Computed values

TASK run on MgCuP (space group F-43m), (110) facet, 8.2 Å film finished: calculated bandgap = 1.43 eV
HISS+SOC run on Sc2FeAg (space group P4/mmm), (110) surface, 4.4 Å film (remark: doubtful) finished: calculated bandgap = 0.00 eV